Calculated properties

Calculations on CCCCC* → CCC* + C2* on Ru(0001) with optB88-vdW//rev-vdW-DF2 (remark: not checked against measurements) yield a reaction energy at infinite separation of the adsorbed species of -0.14 eV.
Calculations on CH3CH(ads) → CH2CH(ads) + H(ads) on ε-TaN(10-11) (N termination) with r2SCAN+rVV10//rev-vdW-DF2 (remark: not checked against measurements) yield a reaction energy at infinite separation of the adsorbed species of -0.83 eV.
Calculations on the etch step (*Ge)2SiCl2 → the surface without it + SiCl2(g) (SiCl2 leaving; once the site has reacted with 1 Cl2; Ge in place of two of the site's Si neighbours) on Si(100)-(2×1), with one Cl on each dimer atom (1.18 nm² cell) with r2SCAN+rVV10 (remark: not checked against measurements; includes the strain of a crowded layer) yield a ΔE_rxn (to adsorbed products) of 0.91 eV.
With RPBE//rev-vdW-DF2, we obtain for the reaction of adsorbed cyclo[CH(O)CHCHCHCHCH] with adsorbed O to adsorbed cyclo[CCHCH(O)CHCHCH] and OH on Rh(211) (remark: not checked against measurements) a reaction energy at infinite separation of the adsorbed species of 0.50 eV.
With rev-vdW-DF2, we obtain for SiH4* → SiH3* + H* on Mo(110) already carrying 6.2 × 10¹⁴ Br adatoms/cm² (1.12 nm² of surface per periodic cell) (remark: not checked against measurements; an adsorbed state may be short-lived; it may split as it lands) a reaction energy at infinite separation of the adsorbed species of -0.78 eV.
Calculations on the reaction O-H* + MoOCl4 → O-MoOCl3* + HCl at a full inhibitor layer of acetic acid (bound by AcOH + OH* → C2H3O2* + H2O; 3.4 per nm²) on a-SiO2 (4.1 OH/nm²) (cell footprint 1.45 nm²) with HSE06-D3(BJ)//r2SCAN+rVV10 (remark: not checked against measurements; one patch of a glass that a learned potential made; the separated products may be too high; the slab has a lower form) yield an E(separated products) − E(separated reactants) of 0.60 eV.
With RPBE//rev-vdW-DF2, we obtain for AlH3Br(ads) → AlH3(ads) + Br(ads) on Al-terminated Al3Ti(110) (remark: this method puts whole depositions too far uphill) a reaction energy at infinite separation of the adsorbed species of 0.02 eV.
Calculations on IrH(PF3)3* → Ir(PF3)3* + H* on Ir(111) with optB88-vdW//rev-vdW-DF2 (remark: this method puts whole depositions too far uphill) yield a reaction energy at infinite separation of the adsorbed species of -0.28 eV.
With rev-vdW-DF2//r2SCAN+rVV10, we obtain for the reaction NH3(g) → NH2* + H* (dissociative adsorption) at neighbouring atoms of two dimers in one row (bare Ge and bare Ge) on 2×1-reconstructed clean Si(001) (cell cross-section 2.36 nm² parallel to the surface) (remark: not checked against measurements; a state with two lone dangling bonds may have a lower, spin-polarized form) an E(product) − E(separated reactants) of -0.48 eV.
Calculations on the reaction W((CH3)3CN)2(CH3NCH2)(N(CH3)2)* → W((CH3)3CN)2(N(CH3)2)* + CH3NCH2* on W(110) with r2SCAN+rVV10//rev-vdW-DF2 (remark: this method puts whole depositions too far uphill) yield a reaction energy at infinite separation of the adsorbed species of -0.97 eV.
With optB88-vdW//rev-vdW-DF2, we obtain for the Ti(NH2)Br*-to-Ti(HBr)(NH)* step over the N/Ti-terminated TiN(100) facet (remark: this method puts whole depositions too far uphill) a reaction energy at infinite separation of the adsorbed species of 2.93 eV.
With rev-vdW-DF2, we obtain for SiHF2* → SiHF* + F* on the Si-terminated tetragonal MoSi2(112) surface (remark: not checked against measurements) a reaction energy at infinite separation of the adsorbed species of -0.19 eV.